gas-phase addition Mo((CH3)3CN)2Cl2 + BCl3 → Mo(BCl2NC(CH3)3)((CH3)3CN)Cl3 by ωB97X-D3(BJ) => q(Mo) (Hirshfeld, reactant 1) 0.70 e, B–Cl interatomic distance for the bond undergoing reaction in the second reactant 1.74 angstrom, Mayer bond order of the second reactant's reacting boron–chlorine bond 1.33, Hirshfeld charge on B in the second reactant 0.16 e